DFT results

r2SCAN+rVV10 gives TMA adsorbed on Si(100)-(2×1) with one F on each dimer atom (coverage 0.85 per nm², reacted: split into AlC2H6F (with F from the surface, on F) and CH3 (on Si), 1 Al-C bond opened) (remark: not checked against measurements; counts from the monomer, though the vapour can be largely dimers; other products may be lower) a reactive adsorption energy from the gas (negative if exothermic) of -2.27 eV.

RPBE predicts that F₂ on 1 ML fcc-site H preadsorbed on Ru(0001) (coverage 0.99 per nm², reacted: split into HF (with H from the surface, unbound) and F (on Ru), 1 F-F bond opened) (remark: not checked against measurements) has a reactive adsorption energy from the gas (negative if exothermic) of -4.93 eV.

r2SCAN+rVV10 predicts that (3-dimethylaminopropyl)dimethylindium adsorbed on bare Cu(111) (coverage 1.14 per nm², reacted: split into InC6H15N (on Cu) and CH3 (on Cu), 1 In-C and 1 In-N bonds opened) (remark: this method missed its lab check; other products may be lower) has a reactive adsorption energy from the gas (negative if exothermic) of -1.94 eV.

ωB97M-V//r2SCAN+rVV10 gives acetic acid adsorbed on amorphous SiO2 with 4.1 Si-CH3 per nm² (coverage 0.69 per nm², reacted: C3H7O2 (with CH3 from the surface, on Si)) (remark: not checked against measurements; one small patch, and a learned potential made the glass; other products may be lower) a reactive adsorption energy from the gas (negative if exothermic) of -1.17 eV.

ωB97M-V//r2SCAN+rVV10 gives Zr(NMe2)4 adsorbed on hydroxylated monoclinic HfO2(-111), with 2.3 terminal OH and 2.3 bridging OH per nm² (coverage 0.76 per nm², reacted: split into ZrC6H18N3 (on Hf and O) and C2H7N (with H from the surface, unbound), 1 Zr-N bond opened) (remark: not checked against measurements; other products may be lower) a reactive adsorption energy from the gas (negative if exothermic) of -4.37 eV.

HSE06-D3//r2SCAN+rVV10 predicts that SiH₂ on amorphous Al₂O₃ with 7.2 OH/nm² (coverage 0.90 per nm², reacted: SiOH3 (with OH from the surface, on Al)) (remark: not checked against measurements; one small patch, and a learned potential made the glass; the surface is metastable, as it has a lower form; other products may be lower) has a reactive adsorption energy from the gas (negative if exothermic) of -2.35 eV.

HSE06-D3//r2SCAN+rVV10 gives HBr on GaN(0001) where each top Ga atom carries either NH₂ (three in four) or NH₃ (one in four) (coverage 0.95 per nm², reacted: split into Br (unbound) and H (on N), 1 Br-H bond opened) (remark: not checked against measurements; the slab has an unscreened polarization field) a reactive adsorption energy from the gas (negative if exothermic) of -1.44 eV.

HSE06-D3//r2SCAN+rVV10 predicts that SiMe2Cl2 adsorbed on hydroxylated monoclinic ZrO2(-111), with 4.5 bridging OH per nm² (coverage 0.75 per nm², reacted: split into SiC2H6Cl (on O) and Cl (on Zr), 1 Si-Cl bond opened) (remark: not checked against measurements; other products may be lower) has a reactive adsorption energy from the gas (negative if exothermic) of -2.32 eV.